Computed values

formula	system	functional	remark	energy of mixing from ScSbSeTe2 and ScAsSeTe2 as such sheets [meV/atom]
As2 Sb1 Sc3 Se3 Te6	2D sheet	PET-MAD-S 1.6 (machine-learned potential)	doubtful: the cell and its end members may not have kept one structure	-5.434